First-principles data

According to r2SCAN+rVV10, a single W adatom on Ru(0001) with Sn in a quarter of its top layer (remark: this method missed its lab check on metal adatoms; the slab's magnetism may be an artefact; the added element's arrangement is assumed) has an adsorption energy from the free atom (negative if bound) of -6.086 eV.